Computed values

LiI (space group Fm-3m), (110) surface, 8.5 Å film
functional: r2SCAN
γ_surf: 0.19 J/m^2

RbNiCl3 (space group P63/mmc)
functional: mBJ
largest local magnetic moment (spin contribution): 1.725 μ_B
expt.: ordered moment = 1.6 μB (for Ni, extrapolated to 0 K)

Li-Cu compound LiCu3 (space group Fmmm, orthorhombic), neutral vacancy on the Cu sublattice (VCu) (site 1 of 2), (110) biaxial strain ε = -0.5%, 32-atom cell, Cu-rich limit
functional: RPBE
defect formation enthalpy ΔH_f: 1.03 eV

InBNSb (space group R3m, rhombohedral), O on the N site (ON), on 1 of 7 sublattice sites
functional: PBE
electronic DOS in a window of about ±0.4 eV centered on the Fermi energy: 0.149 states/eV per atom

Th-Sc compound Th3Sc (space group Pm-3m, cubic)
functional: PBEsol
Debye temperature from elastic constants: 191.6 K

Zr3AlN (zirconium aluminum nitride) (space group Cmcm, orthorhombic), neutral Al antisite on the Zr site (AlZr) (15-fold site), 30 atoms per supercell, pure elements as reference
functional: PBE
defect formation enthalpy ΔH_f: 1.88 eV

cubic SrF2 (space group Fm-3m, cubic), Se on the F site (SeF), on 1 of 16 sublattice sites
functional: r2SCAN
net spin magnetic moment per cell: 1 μ_B
largest local magnetic moment (spin contribution): 0.496 μ_B

ordered In0.8Ga0.2P0.4As0.6 (space group Imm2, orthorhombic)
functional: PET-OMat-S (machine-learned potential)
aggregate compressional wave velocity V_P: 4.334 km/s
transverse wave speed c_T in a polycrystalline solid: 2.453 km/s
Debye temperature from elastic constants: 270.5 K